Formula, Symmetry, Case, Functional, Remark, Result
Mg2TiSnO6 (magnesium titanium tin oxide), #146, "neutral tin vacancy, 40 atoms per supercell", PBEsol, doubtful, total magnetic moment per cell 4 μB; max. atomic spin moment ms 0.533 μB
Al4As3Sb, R3m, "neutral Al vacancy (site 3 of 4), 32-atom cell", PBE, doubtful, total magnetic moment per cell 0.265 μB; max. atomic spin moment ms 0.078 μB
alpha-BeI2, #72, "boron-on-beryllium substitution, 25% B doping", LDA, doubtful, total magnetic moment per cell 0.229 μB; max. atomic spin moment ms 0.058 μB
B3As2Sb, #156, "neutral arsenic vacancy (site 1 of 2), 24 atoms per supercell", r²SCAN+rVV10, -, total magnetic moment per cell 1 μB; max. atomic spin moment ms 0.339 μB
Li4TiO4 (lithium titanium oxide), #63, "scandium-on-titanium substitution, substituted fraction x = 1/4", PBE, -, total magnetic moment per cell 1 μB; max. atomic spin moment ms 0.164 μB
Cu2InGaO4 (copper indium gallium oxide), #12, "neutral copper vacancy, 32 atoms per supercell", PBEsol, -, total magnetic moment per cell 1 μB; max. atomic spin moment ms 0.127 μB
YInAlGaO6, R3, "Sn substituting for In, 1 in 4", AM05+U, doubtful, total magnetic moment per cell 0.924 μB
MgSiN2, P3m1, "In substituting for Mg, 1 in 9", PBEsol, doubtful, total magnetic moment per cell 0.317 μB; max. atomic spin moment ms 0.011 μB